Calculated properties

Calculations on a Si atom (bonded to 2 N at 1.74 to 1.76 Å and 2 Si at 2.29 to 2.43 Å; 1.0 Å from the defect's centre; 2.6 Å into the amorphous Si2N2O from the interface) at an N vacancy (charge -1; 3.2 Å into the amorphous Si2N2O from the interface) in a stack of Si(001)–Si2N2O interface with PBEsol ΔSCF on HSE06 geometries (remark: atoms' shifts narrowly missed their lab check; one small model of the interface; the frozen core made Si's shifts 12% too large in test molecules; includes this model's interface dipole) yield a Si 2p core-level shift relative to the mean binding energy inside defect-free Si of 1.06 eV, a silicon 2p chemical shift excluding final-state screening, referred to the average photoemission line inside the Si without the defect of 0.20 eV and a final-state contribution to the Si 2p core-level shift relative to the mean line inside defect-free Si of 0.86 eV.
Calculations on InAlP2, P-4m2 phase, with 1.56% of P replaced by Se (3.4 × 10^20 cm^-3) (ordered alloy, periodically repeated neutral dopants, lattice constants fixed at the undoped r2SCAN values, no SOC) with TASK on r2SCAN geometries (remark: the same calculation in HSE06 missed its lab check) yield an electron effective mass from the plasma frequency (undoped host, rigid bands, same n) of 0.504 mₑ and an unscreened plasma energy of the undoped host in the rigid-band approximation at the same electron concentration of 0.965 eV.
Calculations on gaseous Gd(thd)3(C7H10N2) (C7H10N2 has SMILES CN(C)c1ccncc1) (from the crystal with space group P21, 2 formula units per primitive cell, hypothetical packing copied from the Tb analogue) with rev-vdW-DF2 yield a permanent electric dipole moment (μ) of 7.61 D, a ⟨Gd–O⟩ of 2.308 Å and a ⟨Gd–N⟩ of 2.549 Å.
With RPBE on r2SCAN geometries, we obtain for Au migration by the vacancy mechanism in RhAl (space group Pm-3m) (on Rh's site, paired with a vacancy of Rh) (remark: the same calculation in r2SCAN missed its lab check; an upper bound) a diffusion activation energy at constant vacancy concentration of 2.86 eV.
Calculations on tetragonal P42/nmc HfO2 with Tb substituting 6.25% of the cation sites and charge-compensating vacancies on 1.56% of the O sites (zero stress, one Hf30Tb2O63 special quasirandom structure (SQS)) with HSE06 (remark: not checked against measurements; the tetragonal cell is distorted, and is tetragonal only on average) yield a pseudocubic lattice parameter, shortest axis of 5.084 Å, an intermediate pseudo-cubic cell parameter of 5.104 Å and a long-axis lattice parameter of the pseudocubic cell of 5.185 Å.
With harmonic transition-state theory on optB88-vdW//rev-vdW-DF2, we obtain for C2H5 loss from Zn(C2H5)2* to give Zn(C2H5)* and C2H5* on Rh(111) with a pre-existing adlayer of 5.0 C2H5 per nm² (lateral cell area: 1.01 nm²) (remark: the same calculation in rev-vdW-DF2 missed its lab check on clean surfaces' barriers; an adsorbed state may be short-lived; only a state on top of the layer, and a chemisorbed one may have been missed; the saddle has no imaginary mode on a rigid slab; getting through the layer probably has a higher barrier; the saddle is mainly another motion than the bond's breaking; may be too fast, as any rise to the separated fragments isn't counted) a log₁₀ of the forward rate constant k_f (s⁻¹) at 200 °C of 8.0, a log₁₀ of the forward rate constant k_f (s⁻¹) at 300 °C of 8.5 and a log₁₀ of the forward rate constant k_f (s⁻¹) at 400 °C of 8.9.
Calculations on cubic equiatomic iron-cobalt (space group Pm-3m, no. 221) (pure shear stress on the (112) plane in the [-1-11] direction) with PBEsol yield a relative change in shear-plane spacing at 19.2% shear strain of 4.0 % and a relative change in shear-plane spacing at 21% shear strain of 4.3 %.
Calculations on Sc on Hf's site next to Sn on Hf's site in monoclinic HfO2 (space group P21/c) (charge 0, spin 1/2, about C1 symmetry, nucleus: O with 3 Hf at 2.04 to 2.19 Å, 2.69 Å from the atom with the most spin) with r2SCAN on HSE06 geometries yield a Voronoi spin population of the atom of 0.076 electrons.